Formula	Space group	Case	Theory	Result
CdLaPt2Al2	P-3m1	-	r2SCAN+SOC	energy of formation -0.92 eV/atom
PdPt3Sn4	Pm	-	rMS-RPBEl	energy of formation -0.57 eV/atom
Ti2NiAg	Fm-3m	on the lattice of Sc2NiAg	DFT (PBEsol)	density of states within about 0.2 eV of the Fermi level 1.595 states/eV per atom; mean Fermi velocity 1.968 10⁵ m/s; spin polarisation near the Fermi level 30.68 %; largest spin moment on one atom 0.589 μB
SrAu3Ga2	P6/mmm	-	DFT-LDA	density of states within about 0.2 eV of the Fermi level 0.436 states/eV per atom